First-principles data

orthorhombic AlBBeO4 [Pnma, #62] by DFT (r2SCAN) -> crystal density 3.58 g/cm3, energy of cohesion 6.40 eV atom⁻¹